* amorphous Ga-Zn mixed oxide with a molar Ga-to-Zn ratio of 2:1, Zn atom (neighbours O at 1.92, 1.96, 1.98 and 2.11 Å; nearest metal Ga at 2.69 Å; 3.39 Å from the defect) at interstitial H (charge +1; as a hydroxyl; nearest metals Ga at 2.5 Å, Zn at 2.6 Å, Ga at 3.2 Å, Zn at 3.3 Å and Ga at 3.3 Å): HSE06 on r2SCAN geometries (remark: such values missed their lab check; a learned potential made the glass; includes a lasting rearrangement of the glass) quadrupole coupling C_Q of ⁶⁷Zn 19.0 MHz, field-gradient asymmetry η 0.73
* amorphous 2:3:1 indium-gallium-zinc oxide, Zn atom (bonded to 4 O; 2.19 Å from the defect) at an O vacancy (charge 0; the missing O was bonded to 1 In, 1 Ga and 1 Zn; nearest metals In at 1.8 Å, Ga at 2.0 Å, Zn at 2.2 Å, In at 3.3 Å and In at 3.5 Å): LAK on r2SCAN geometries (remark: such values missed their lab check; a learned potential made the glass; includes a lasting rearrangement of the glass) quadrupole coupling C_Q of ⁶⁷Zn -15.2 MHz
* amorphous 5:1:6 indium-gallium-zinc oxide, Zn atom (bonded to 4 O; 3.03 Å from the defect) at an O vacancy holding one H (charge -1; as H on metal; the missing O was bonded to 1 In, 1 Ga and 2 Zn; nearest metals Ga at 1.5 Å, Zn at 1.9 Å, In at 2.0 Å, Zn at 2.7 Å and Zn at 2.8 Å): HSE06 on r2SCAN geometries (remark: such values missed their lab check; a learned potential made the glass; it may ionize in a larger cell; metals trap two of the electrons, and in HSE06 such forms are almost never as stable as charge +1) quadrupole coupling C_Q of ⁶⁷Zn -20.8 MHz
* amorphous 1:1:4 indium-gallium-zinc oxide, Zn atom (bonded to 4 O; 3.21 Å from the defect) at interstitial H (charge -1; as a hydroxyl; nearest metals Zn at 2.3 Å, Zn at 2.5 Å, Zn at 2.5 Å, Zn at 2.6 Å and Zn at 2.9 Å): LAK on r2SCAN geometries (remark: such values missed their lab check; a learned potential made the glass; metals trap two of the electrons, and in HSE06 such forms are almost never as stable as charge +1; includes a lasting rearrangement of the glass) quadrupole coupling C_Q of ⁶⁷Zn 11.3 MHz
* amorphous Ga-Zn mixed oxide with a molar Ga-to-Zn ratio of 1:2, Zn atom (bonded to 4 O; 3.52 Å from the defect) at an O vacancy holding one H (charge +1; as H on metal; the missing O was bonded to 1 Ga and 2 Zn; nearest metals Ga at 1.7 Å, Zn at 2.0 Å, Zn at 2.1 Å, Ga at 3.0 Å and Zn at 3.4 Å): LAK on r2SCAN geometries (remark: such values missed their lab check; a learned potential made the glass) quadrupole coupling C_Q of ⁶⁷Zn 22.7 MHz
* amorphous In-Ga-Zn oxide (In:Ga:Zn = 2:1:3), Zn atom (bonded to 4 O; 3.64 Å from the defect) at an O vacancy holding one H (charge -1; as H on metal; the missing O was bonded to 2 In, 1 Ga and 1 Zn; nearest metals In at 1.8 Å, In at 2.2 Å, Ga at 2.4 Å, Zn at 2.8 Å and Zn at 3.4 Å): HSE06 on r2SCAN geometries (remark: such values missed their lab check; a learned potential made the glass; it may ionize in a larger cell; metals trap two of the electrons, and in HSE06 such forms are almost never as stable as charge +1; includes a lasting rearrangement of the glass) quadrupole coupling C_Q of ⁶⁷Zn 13.6 MHz
* amorphous 1:3:6 indium-gallium-zinc oxide, Zn atom (bonded to 2 O and 1 H; to 3 O without the defect; 1.48 Å from the defect) at an O vacancy holding one H (charge -1; as H on metal; the missing O was bonded to 1 Ga and 3 Zn; nearest metals Zn at 1.5 Å, Ga at 1.7 Å, Zn at 2.0 Å, Zn at 2.3 Å and Ga at 3.5 Å): HSE06 on r2SCAN geometries (remark: such values missed their lab check; a learned potential made the glass; metals trap two of the electrons, and in HSE06 such forms are almost never as stable as charge +1) quadrupole coupling C_Q of ⁶⁷Zn 13.9 MHz
* amorphous In-Zn mixed oxide with a molar In-to-Zn ratio of 1:3, Zn atom (bonded to 4 O at 1.89 to 2.00 Å), defect-free, melt-quenched sample 7: LAK on r2SCAN geometries (remark: such values missed their lab check; a learned potential made the glass) quadrupole coupling C_Q of ⁶⁷Zn -16.5 MHz
* amorphous In-Zn mixed oxide with a molar In-to-Zn ratio of 1:5, Zn atom (bonded to 5 O; 3.75 Å from the defect) at an O vacancy (charge 0; the missing O was bonded to 1 In and 3 Zn; nearest metals Zn at 1.7 Å, Zn at 1.9 Å, Zn at 2.0 Å, In at 2.6 Å and Zn at 3.1 Å): HSE06 on r2SCAN geometries (remark: such values missed their lab check; a learned potential made the glass; it may ionize in a larger cell) quadrupole coupling C_Q of ⁶⁷Zn -21.9 MHz
* amorphous 5:1:3 indium-gallium-zinc oxide, Zn atom (bonded to 4 O; 3.28 Å from the defect) at an O vacancy with one H 2.4 Å away (charge -1; as H on metal; the missing O was bonded to 2 In, 1 Ga and 1 Zn; the metals nearest to the vacant site are In at 1.5 Å, In at 1.8 Å, Zn at 2.6 Å, Ga at 2.9 Å and Zn at 3.7 Å): r²SCAN (remark: such values missed their lab check; a learned potential made the glass; it may ionize in a larger cell; metals trap two of the electrons, and in HSE06 such forms are almost never as stable as charge +1; the sign means little, as η is near 1) quadrupole coupling C_Q of ⁶⁷Zn 10.5 MHz, field-gradient asymmetry η 0.94
* amorphous In-Zn oxide (In:Zn = 1:2), Zn atom (bonded to 4 O at 1.90 to 2.05 Å), defect-free, quenched sample 3: LAK on r2SCAN geometries (remark: such values missed their lab check; a learned potential made the glass) quadrupole coupling C_Q of ⁶⁷Zn 21.5 MHz
* amorphous 3:2:1 indium-gallium-zinc oxide, Zn atom (bonded to 5 O at 1.91 to 2.22 Å), defect-free, melt-quenched sample 5: r2SCAN with semicore states (remark: such values missed their lab check; a learned potential made the glass) quadrupole coupling C_Q of ⁶⁷Zn -14.3 MHz